Task: estimate the r²SCAN result for tetragonal K3In2Cl5 [I4/mmm, No. 139] (on the lattice of K3In2Br5).
Answer: lowest optical phonon at the zone centre (negative if imaginary) -53.22 cm⁻¹, mean electronic relative permittivity 3.006 and long-wavelength refractive index (mean over directions) 1.734

Q: What does r²SCAN give for cubic CdCoNiPb [F-43m, No. 216] (on the lattice of CdRhNiPb)?
A: The lowest optical phonon at the zone centre (negative if imaginary) is 107.8 cm⁻¹.

Task: estimate the GGA-PBEsol result for orthorhombic CdBeSSe [Pmn2_1, No. 31] (+2.4% biaxial strain in the (001) plane, other dimensions held).
Answer: lowest optical phonon at the zone centre (negative if imaginary) 49.10 cm⁻¹, mean electronic relative permittivity 6.313 and long-wavelength refractive index (mean over directions) 2.513

Task: estimate the r²SCAN result for roquesite (copper indium sulfide) (+3% biaxial strain in the (001) plane).
Answer: lowest optical phonon at the zone centre (negative if imaginary) 71.16 cm⁻¹

Q: What does DFT-LDA give for trigonal CaPd2AgZn2 [P-3m1, No. 164]?
A: The lowest optical phonon at the zone centre (negative if imaginary) is 78.35 cm⁻¹.

Q: What does MACE-MPA-0 (machine-learned potential) give for orthorhombic LaCeIr2Ga6 [Amm2, No. 38] (-1% biaxial strain in the (001) plane)?
A: The lowest optical phonon at the zone centre (negative if imaginary) is 46.63 cm⁻¹.

Q: What does HSE give for Ba4BiAsO8 [Cmmm]?
A: The lowest optical phonon at the zone centre (negative if imaginary) is -40.93 cm⁻¹.

Task: estimate the PET-OMAD-S (machine-learned potential) result for trigonal ordered MgPbS0.5Se1.5 [P3m1, No. 156] (on the lattice of Mg2Hg2SSe3).
Answer: lowest optical phonon at the zone centre (negative if imaginary) -39.84 cm⁻¹

Q: What does GGA-PBEsol give for MoSi2-type AlAu2 [I4/mmm]?
A: The lowest optical phonon at the zone centre (negative if imaginary) is 91.96 cm⁻¹.

Q: What does HSE give for triclinic MgBi4O8 [P-1, No. 2]?
A: The lowest optical phonon at the zone centre (negative if imaginary) is 27.37 cm⁻¹.

Q: What does optB88-vdW give for rhombohedral ordered KBr0.5I0.5 [R-3m, No. 166]?
A: The lowest optical phonon at the zone centre (negative if imaginary) is 64.88 cm⁻¹.

Q: What does PET-OMAD-S (machine-learned potential) give for tetragonal MgAgCu2 [I-4m2, No. 119]?
A: The lowest optical phonon at the zone centre (negative if imaginary) is 102.9 cm⁻¹.

Q: What does GGA-PBEsol give for Pb2SeTe [P3m1] (at 0.5 GPa)?
A: The lowest optical phonon at the zone centre (negative if imaginary) is 15.66 cm⁻¹.

Q: What does HSE06+D3(BJ) give for monoclinic BiRhI6 [C2, No. 5] (-2.25% uniaxial strain along [100], other dimensions held)?
A: The lowest optical phonon at the zone centre (negative if imaginary) is 23.12 cm⁻¹.

Task: estimate the GGA-PBEsol result for Ga3Al2P2Bi3 [R3m].
Answer: lowest optical phonon at the zone centre (negative if imaginary) 24.39 cm⁻¹

Task: estimate the r2SCAN+rVV10 result for rhombohedral boron nitride.
Answer: lowest optical phonon at the zone centre (negative if imaginary) 761.8 cm⁻¹